## Al2CS (R3m, No. 160)
PET-OMAD-S (machine-learned potential) results
cell volume per atom: 15.3 A^3/atom

## 1T-PtSe2, substitutional Bi on the Se site, 1 of 18 replaced
PBE+D3(BJ) results
remark: doubtful
electronic density of states near the Fermi level (within about 0.4 eV): 0.268 states/eV per atom

## NbPO5 (P4/nmm), Si substituting for P, 1 in 4
PBEsol results
substitution energy: 1.00 eV

## Sc3GaBAlN6 (Cm, No. 8)
MACE-MPA-0 (machine-learned potential) results
heat of formation: -1.18 eV per atom

## NbTa5C3 (Cm, No. 8), substitutional vanadium on the Ta site (site 1 of 5), 10% V-doped
r2SCAN results
unit cell dimension a: 16.10 Å
b-axis lattice constant: 3.098 Å
length of lattice vector c: 4.923 Å
mean dopant–neighbour distance over the 3 closest atoms: 2.090 Å
relative change in volume per atom: -1.572 %

## WMoN2 (P-6m2)
PBE results
electronic density of states near the Fermi level (within about 0.2 eV): 0.518 states/eV per atom
Fermi velocity averaged over the Fermi surface: 6.343 10⁵ m/s

## L12 Fe3Ni (Pm-3m), (111) surface, 6.0 Å film
PBE results
electronic density of states near the Fermi level (within about 0.2 eV): 1.141 states/eV per atom
spin polarisation in the vicinity of the Fermi level: -50.71 %
maximum site-projected spin moment: 2.676 Bohr magnetons

## ordered In0.2Ga0.8As0.4P0.6 (P1, No. 1)
PET-OMat-S+D3(BJ) (machine-learned potential) results
heat of formation: -0.31 eV per atom

## Na2KAsO4 (I-42m, No. 121), (1 0 0)-oriented surface, slab thickness = 11.5 Å
r²SCAN+D3(BJ)-ATM results
calculated band-gap energy: 3.96 eV

## CaGa3Si (I4mm)
PBE results
cell volume per atom: 20.4 A^3/atom

## VInP2I2 (P-6m2, No. 187), substitutional Te on the I site, 1 of 8 replaced
PBE+D3(BJ) results
unit cell dimension a: 3.751 Å
mean dopant–neighbour distance over the 3 closest atoms: 2.907 Å
relative change in volume per atom: -0.217 %

## Al5P3As2 (I-4m2), Si substituting for Al (next to 4 As), 1 in 25
BLYP+D3 results
remark: doubtful: it includes the strain energy of another functional's geometry
substitution energy: 2.43 eV

## ScSbSe2Te (R3m, No. 160), 2D form, thickness 1 layer
PBE+D3(BJ) results
remark: doubtful
ionization potential: 4.60 eV

## PdNa2H4 (I4/mmm, No. 139)
PBEsol results
calculated band-gap energy: 2.15 eV

## PbCdTe2 (R-3m), Sb substituting for Pb, 1 in 7
SevenNet-l3i5 (machine-learned potential) results
substitution energy: 0.73 eV

## AlB3As4 (P-43m, No. 215)
PBEsol results
crystal density: 4.695 g/cc
average nearest-neighbor distance: 2.156 Å
unit cell dimension a: 5.026 Å
average bond length from B to its 4 closest atoms: 2.132 Å
average bond length from Al to its 4 closest atoms: 2.323 Å